{"compound": "monoclinic Al6 Mo1 Ti1", "space_group": "C2/m", "system": "neutral interstitial oxygen atom (Oᵢ), 24 atoms/cell", "method": "r2SCAN", "largest shift of a host atom [Å]": 0.198}
{"compound": "W2SeTe3", "space_group": "P3m1", "system": "neutral Se vacancy, 24-atom cell, from the pure elements", "method": "SCAN", "remark": "doubtful: it includes the strain energy of another functional's geometry", "defect formation energy [eV]": 3.6}
{"compound": "orthorhombic Ca1 Ge1 Sr1", "space_group": "Pnma", "system": "(0 0 1) facet, 18.4-Å-thick slab", "method": "SevenNet-l3i5 (machine-learned potential)", "surface energy [J/m²]": 0.4}
{"compound": "cubic As3 Ge5", "space_group": "Pm3̄m", "system": "neutral germanium vacancy defect (VGe) (next to 6 Ge), 32-atom supercell, Ge-rich conditions", "method": "PET-OMAD-S (machine-learned potential)", "defect formation energy [eV]": 0.7}
{"compound": "monoclinic Ge5 S2 Te3", "space_group": "Cm", "system": "(0 1 0) facet, 6.0-Å-thick slab", "method": "PBE", "remark": "doubtful: it includes the strain energy of another functional's geometry", "surface energy [J/m²]": 0.3}
{"compound": "rhombohedral O3 Sr1 Ti1", "space_group": "R3m", "method": "PBE", "highest zone-centre vibration of the computed cell [cm⁻¹]": 807.1}
{"compound": "cubic Pd1 Te2", "space_group": "Pa3̄", "system": "(0 0 1) facet, 13.1-Å-thick slab", "method": "PET-MAD-S 1.6 (machine-learned potential)", "surface energy [J/m²]": 0.2}
{"compound": "cubic La1 Se4 Y3", "space_group": "Pm3̄m", "system": "lutetium replacing lanthanum (LuLa), 1 out of 4", "method": "PET-OMat-S (machine-learned potential)", "substitution energy [eV]": 0.3}